| Formula | Space group | Functional | Result |
|---|---|---|---|
| GeNb9O9Br20F | No. 8 | r2SCAN, static, by perturbation theory | d_powder(ω = 0) 88.85 pm/V; largest static nonlinear optical coefficient d for parallel polarisations 209.14 pm/V |
| Al2TeSe2 | No. 36 | r2SCAN, static, by perturbation theory | d_powder(ω = 0) 14.71 pm/V; largest static nonlinear optical coefficient d for parallel polarisations 23.24 pm/V |
| CsLiBe2I3Cl3 | No. 1 | r2SCAN, static, by perturbation theory | d_powder(ω = 0) 1.63 pm/V; static second-harmonic d coefficient for like polarizations in the most favorable direction 3.20 pm/V |